Computed values

| Crystal | Symmetry | Case | Method | Remark | Result |
|---|---|---|---|---|---|
| Rh | Fm-3m, #225 | under a constant hydrostatic pressure of 4 GPa, in shear on (111) along [11-2], other stresses relaxed, stress and strain counted from the hydrostatic state | r²SCAN | - | lowest phonon frequency (over a small supercell's wavevectors without the translations, negative if imaginary, at 12.2% shear strain) 1.22 THz |
| Si | Fd-3m, #227 | in tension along [100], other stresses relaxed | r²SCAN | - | lowest phonon frequency (over a small supercell's wavevectors without the translations, negative if imaginary, at 25% tensile strain) 3.39 THz |
| BN | F-43m | in shear on (111) along [-1-12], other stresses relaxed | r²SCAN | - | lowest phonon frequency (over a small supercell's wavevectors without the translations, negative if imaginary, at 23.2% shear strain) 13.58 THz |
| InP | F-43m, #216 | under a constant hydrostatic pressure of 4 GPa, in shear on (111) along [11-2], other stresses relaxed, stress and strain counted from the hydrostatic state | r²SCAN | - | lowest phonon frequency (over a small supercell's wavevectors without the translations, negative if imaginary, at 28% shear strain) 1.46 THz |
| Mo | Im-3m, #229 | under a constant hydrostatic pressure of 8 GPa, in tension along [111], other stresses relaxed, stress and strain counted from the hydrostatic state | r²SCAN | - | lowest phonon frequency (over a small supercell's wavevectors without the translations, negative if imaginary, at 22.5% tensile strain) 1.33 THz |
| Al2O3 | R-3c, #167 | corundum-type structure, in tension along [2-1-10], other stresses relaxed | r²SCAN | - | lowest phonon frequency (over a small supercell's wavevectors without the translations, negative if imaginary, at 10% tensile strain) 4.92 THz; lowest phonon frequency (over a small supercell's wavevectors without the translations, negative if imaginary, at 12.5% tensile strain) 2.27 THz |
| SiO2 | P3121 | α-quartz structure, in shear on (01-11) along [2-1-10], other stresses relaxed | r²SCAN | the indices depend on the axes' setting, which may be turned 180° about c from the usual one | lowest phonon frequency (of the zone-centre optical modes, negative if imaginary, at 28% shear strain) 3.84 THz |
| WSi2 | I4/mmm, #139 | C11b structure, in shear on (001) along [100], other stresses relaxed | r²SCAN | - | lowest phonon frequency (over a small supercell's wavevectors without the translations, negative if imaginary, at 14% shear strain) 2.91 THz; lowest phonon frequency (over a small supercell's wavevectors without the translations, negative if imaginary, at 21% shear strain) 0.91 THz |
| TaN | P-6m2, #187 | WC-type structure, under a constant hydrostatic tension of 2 GPa, in tension along [0001], other stresses relaxed, stress and strain counted from the hydrostatic state | r²SCAN | past the first instability in r2SCAN | lowest phonon frequency (over a small supercell's wavevectors without the translations, negative if imaginary, at 17.5% tensile strain) -6.68 THz; lowest phonon frequency (over a small supercell's wavevectors without the translations, negative if imaginary, at 27.5% tensile strain) -14.28 THz |
| Ta | Im-3m, #229 | in uniaxial strain normal to (100), lateral lattice held | r²SCAN | - | lowest phonon frequency (over a small supercell's wavevectors without the translations, negative if imaginary, at 18% tensile strain) 1.15 THz |